DFT results

| compound | symmetry | case | experiment | method | result |
|---|---|---|---|---|---|
| lanthanum oxyorthosilicate | No. 14 | - | optical gap = 4.94 eV (undoped, indirect Tauc plot, diffuse reflectance) | HSE | calculated band gap 6.2 eV |
| Ga2AlN3 | No. 44 | - | - | Boltzmann equation in r2SCAN | Wigner coherence term as a fraction of the total lattice thermal conductivity at 300 K (r2SCAN, Boltzmann transport) 0.00 %; κL anisotropy (max/min) at 300 K from the r²SCAN phonon BTE 1.31; smallest eigenvalue of the κL tensor at 300 K (r2SCAN-BTE) 114.26 W/(m K); mean relative spectral width of the phonon modes at 300 K from Boltzmann transport theory at the r²SCAN level 0.30 %; mean phonon thermal conductivity at 300 K calculated with the r2SCAN functional 127.03 W/(m K) |
| CaScBi(001) slab | No. 129 | - | - | r²SCAN | surface formation energy 0.4 J/m^2 |
| YCo2Si2 | I4/mmm | - | - | r2SCAN+rVV10, from the optical spectrum | Drude plasma energy ħω_p 4.10 eV |
| NaInSn2 | No. 19 | - | - | r²SCAN | r2SCAN-BTE phonon thermal conductivity at 300 K, maximised over all directions 1.05 W/(m K) |
| CuAu-ordered copper gallium telluride | - | temperature: 300 | CuGaTe2 (chalcopyrite, I-42d): thermal conductivity = 0.064 W/(cm K) | HSE | lattice thermal conductivity along the most conductive direction at 300 K from the Boltzmann transport equation with HSE06 12.61 W/(m K); HSE06-BTE average κ_lat at 300 K with no isotope scattering 11.87 W/(m K); four-phonon scattering fraction for heat-carrying phonons at 300 K (BTE, HSE06) 16.3 %; MFP below which phonons contribute 50% of κ_lat at 300 K (HSE06, BTE) 133.5 nm; lattice contribution to the a-axis thermal conductivity at 300 K (HSE06 + BTE) 12.61 W/(m K); κL along b at 300 K (BTE, HSE06) 12.61 W/(m K) |
| ordered Cd0.75Zn0.25Se | No. 121 | - | - | r2SCAN+rVV10 | compression modulus 57 GPa |
| Mg3ZnGa3 | No. 12 | - | - | r2SCAN, with independent particles | thin-film extinction coefficient (k) at λ = 365 nm 4.00; Re(ñ) of the film at 365 nm 1.34 |